Computed values

According to DFT (r2SCAN), the Hf-Rh-Pt compound Hf2RhPt (Pmc2_1) has an average Hf Bader charge of 1.74 e, an average Rh Bader charge of -1.58 e and an average Pt Bader charge of -1.89 e. According to r2SCAN+U, bismuth iron oxide (Bi25FeO39) (R3) has an average Bi Bader charge of 1.87 e, an average Fe Bader charge of 1.77 e and an average O Bader charge of -1.24 e.